First-principles data

Task: estimate the AM05 result for a neutral nitrogen interstitial defect in La$_{3}$ScSn$_{12}$ [#123] (32-atom cell, from the pure elements) (remark: doubtful: it includes the strain energy of another functional's geometry).
Answer: formation energy E$_{f}$ -0.04 eV

Q: What does DFT-r2SCAN give for a neutral Zr vacancy (site 2 of 4) in HfZr5N3 [Cmmm] (36-atom cell, from the pure elements)?
A: The formation energy E$_{f}$ is 4.10 eV.

Q: What does MACE-MPA-0 (machine-learned potential) give for a neutral vacant oxygen site (site 1 of 5) in O$_{2}$Si [#36] (24-atom cell, O-rich)?
A: The formation energy E$_{f}$ is 5.53 eV.

Task: estimate the PET-OMat-S (machine-learned potential) result for neutral antisite arsenic on the gallium sublattice (site 1 of 2) in As$_{2}$GaIn [#25] (24-atom cell, from the pure elements).
Answer: formation energy E$_{f}$ 1.62 eV